{"formula": "KAuI6", "sg": "P-1", "xc": "r²SCAN+rVV10 shifted to the HSE06 gap", "long-wavelength refractive index": 2.66, "electronic part of the relative permittivity (ε_el)": 7.06, "real refractive index (589 nm)": 3.47, "static electronic birefringence": 0.382, "double refraction for 589 nm light": 0.847, "direct absorption onset at α = 1 μm⁻¹ [eV]": 1.73}
{"formula": "B4 Mg3 Mn5 O16", "sg": "P1", "xc": "r²SCAN+U", "stiffness matrix element C24 [GPa]": -2.0, "stiffness matrix element C25 [GPa]": -10.8, "stiffness matrix element C26 [GPa]": 0.1, "stiffness matrix element C34 [GPa]": 1.0, "stiffness matrix element C35 [GPa]": -17.4, "stiffness matrix element C36 [GPa]": -0.4}
{"formula": "Cu4Au5In", "sg": "P4/mmm", "xc": "r²SCAN", "electric field gradient V_zz at In [×10²¹ V/m²]": -2.90, "quadrupole asymmetry parameter for indium": 0.00, "In quadrupolar coupling constant C_Q (absolute value) [MHz]": 54.1, "position of the highest-frequency peak in the indium NQR spectrum [MHz]": 9.02}
{"formula": "YWB4", "sg": "Pbam", "xc": "r²SCAN", "calculated direct band gap [eV]": 0.43, "calculated band gap in the presence of spin-orbit coupling [eV]": 0.30}
{"formula": "titanium selenide Ti45Se16", "sg": "C2/m", "xc": "r²SCAN", "number of electrons in occupied 3d states per Ti atom": 3.0, "normalized first moment of the occupied Ti 3d projected density of states about E_F [eV]": -1.41, "number of electrons in occupied 4p states per Se atom": 4.5, "normalized first moment of the occupied Se 4p projected density of states about E_F [eV]": -5.74}
{"formula": "PdZn2In", "sg": "P63/mmc", "xc": "r²SCAN", "DOS(E_F) [per eV per atom]": 0.24}
{"formula": "calcium magnesium tungstate (Ca2MgWO6)", "sg": "P21/c", "xc": "r²SCAN", "stiffness matrix element C11 [GPa]": 260, "stiffness matrix element C12 [GPa]": 98.8, "stiffness matrix element C13 [GPa]": 94.0, "stiffness matrix element C22 [GPa]": 256, "stiffness matrix element C23 [GPa]": 94.3, "stiffness matrix element C33 [GPa]": 261}
{"formula": "Na2YMoO4(PO4)", "sg": "Ibca", "xc": "r²SCAN", "average Bader volume per Na atom [Å3]": 9.9, "average Bader volume per Y atom [Å3]": 11.7, "average Bader volume per Mo atom [Å3]": 11.2, "average Bader volume per P atom [Å3]": 2.7, "average Bader volume per O atom [Å3]": 17.5}
{"formula": "barium protactinium plutonium oxide Ba2PaPuO6", "sg": "P21/c", "xc": "r²SCAN+U", "magnitude of the Pu spin magnetic moment with spin-orbit coupling [Bohr magnetons]": 4.22}
{"formula": "Rb8Br3Cl4", "sg": "C2/m", "xc": "r²SCAN+rVV10", "average Bader volume per Rb atom [Å3]": 31.9, "average Bader volume per Br atom [Å3]": 48.3, "average Bader volume per Cl atom [Å3]": 42.3}
{"formula": "Y-Ga compound Y5Ga2", "sg": "C2/c", "xc": "r²SCAN", "nearest-neighbour Y–Ga distance [angstrom]": 2.95}
{"formula": "Ge3 O9 Sb2", "sg": "P63/m", "xc": "HSE06", "calculated electronic band gap [eV]": 4.47}